Computed values

[r2SCAN+rVV10] PbSn2GeTe4 [Pm]: energy of formation = -0.24 eV/atom
[r2SCAN+U] Ba10AgAuV6O24 [P-3]: energy of formation = -2.87 eV/atom